Crystal & Case & Method & Remark & Result \\
\hline
(001)-oriented polar orthorhombic ZrO$_2$ (space group Pca2_1) between short-circuited tantalum-terminated TaN(111) electrodes & 8 cation planes thick, rock-salt TaN strained to fit the film, abrupt single-domain model, polarization counted from cubic fluorite, at the interface that the polarization points away from & r2SCAN+rVV10 & not checked against measurements; an electrode reconstructed & distance between the film's outermost cation plane and the first electrode plane 2.86 Å; out-of-plane buckling of the electrode's atomic layer adjacent to the film 0.17 Å; Bader charge per unit area of the electrode half nearer the interface 5.01 e/nm²; avg. Bader charge, outermost film O -1.35 e; maximum protrusion of film oxygen beyond the film's outermost cations 1.64 Å \\
tetragonal BaTiO$_3$(001) film (space group P4mm) between two short-circuited RuO$_2$-terminated SrRuO$_3$(001) electrodes & 13 cation planes thick, ending in BaO, cubic perovskite SrRuO3 strained to fit the film, abrupt single-domain model, at the interface that the polarization points away from & r2SCAN+rVV10 & not checked against measurements & distance between the film's outermost cation plane and the first electrode plane 2.05 Å; out-of-plane buckling of the electrode's atomic layer adjacent to the film 0.08 Å; Bader charge per unit area of the electrode half nearer the interface -1.20 e/nm²; avg. Bader charge, outermost film O -1.18 e; maximum protrusion of film oxygen beyond the film's outermost cations 0.01 Å \\
a shorted capacitor of polar (Pca21) Hf0.5Zr0.5O2 (001) between Mo(110) electrodes & 8 cation planes thick, ordered alloy, bcc Mo strained to fit the film, abrupt single-domain model, polarization counted from cubic fluorite, with Nb in place of all the outermost cations and 1/2 O added for each outermost cation at its top interface, polarized away from the top interface, at the interface that the polarization points away from & r2SCAN+rVV10 & not checked against measurements; the film reconstructed here & distance between the film's outermost cation plane and the first electrode plane 2.72 Å; out-of-plane buckling of the electrode's atomic layer adjacent to the film 0.34 Å; Bader charge per unit area of the electrode half nearer the interface 5.08 e/nm²; avg. Bader charge, outermost film O -1.16 e; maximum protrusion of film oxygen beyond the film's outermost cations 1.40 Å \\
a shorted capacitor of wurtzite Al0.75Sc0.25N (0001) between B-ended ZrB2(0001) electrodes & 8 cation planes thick, ordered alloy with zigzag chains of the rarer cation, AlB2-type ZrB2 strained to fit the film, abrupt single-domain model, at the interface that the polarization points toward & r2SCAN+rVV10 & not checked against measurements & distance between the film's outermost cation plane and the first electrode plane 2.29 Å; out-of-plane buckling of the electrode's atomic layer adjacent to the film 0.10 Å; Bader charge per unit area of the electrode half nearer the interface -5.62 e/nm²; avg. Bader charge, outermost film N -2.25 e; maximum protrusion of film nitrogen beyond the film's outermost cations -0.53 Å \\
(001)-oriented polar orthorhombic Hf$_{0.5}$Zr$_{0.5}$O$_2$ (space group Pca2_1) between short-circuited tantalum-terminated TaN(111) electrodes & 4 cation planes thick, ordered alloy, rock-salt TaN strained to fit the film, abrupt single-domain model, polarization counted from cubic fluorite, at the interface that the polarization points toward & r2SCAN+rVV10 & not checked against measurements; an electrode reconstructed & distance between the film's outermost cation plane and the first electrode plane 2.52 Å; out-of-plane buckling of the electrode's atomic layer adjacent to the film 0.41 Å; Bader charge per unit area of the electrode half nearer the interface 1.30 e/nm²; avg. Bader charge, outermost film O -1.32 e; maximum protrusion of film oxygen beyond the film's outermost cations 0.98 Å \\
a shorted capacitor of tetragonal (P4mm) KNbO3 (001) between Ag(001) electrodes & 16 cation planes thick, ending in NbO2 below and KO above, fcc Ag strained to fit the film, abrupt single-domain model, polarized toward the top interface, reached by spontaneous reversal from the opposite polarity, at the interface that the polarization points away from & r2SCAN+rVV10 & not checked against measurements & distance between the film's outermost cation plane and the first electrode plane 2.71 Å; out-of-plane buckling of the electrode's atomic layer adjacent to the film 0.00 Å; Bader charge per unit area of the electrode half nearer the interface 0.73 e/nm²; avg. Bader charge, outermost film O -1.21 e; maximum protrusion of film oxygen beyond the film's outermost cations 0.25 Å \\
(001)-oriented polar orthorhombic HfO$_2$ (space group Pca2_1) between short-circuited carbon-terminated TaC(111) electrodes & 8 cation planes thick, rock-salt TaC strained to fit the film, single domain, polarization counted from cubic fluorite, at the interface that the polarization points away from & r2SCAN+rVV10 & not checked against measurements; an electrode reconstructed; an interface reacted & distance between the film's outermost cation plane and the first electrode plane 1.92 Å; out-of-plane buckling of the electrode's atomic layer adjacent to the film 0.59 Å; Bader charge per unit area of the electrode half nearer the interface 2.40 e/nm²; avg. Bader charge, outermost film O -1.26 e; maximum protrusion of film oxygen beyond the film's outermost cations 2.23 Å \\
shorted FeCAP made of (001)-oriented Pca21 Hf$_{0.5}$Zr$_{0.5}$O$_2$ and W(110) electrodes & 8 cation planes thick, ordered alloy, at -1% biaxial strain, bcc W strained to fit the film, abrupt single-domain model, polarization counted from cubic fluorite, at the interface that the polarization points away from & r2SCAN+rVV10 & not checked against measurements & distance between the film's outermost cation plane and the first electrode plane 2.82 Å; out-of-plane buckling of the electrode's atomic layer adjacent to the film 0.23 Å; Bader charge per unit area of the electrode half nearer the interface 3.28 e/nm²; avg. Bader charge, outermost film O -1.26 e; maximum protrusion of film oxygen beyond the film's outermost cations 1.49 Å \\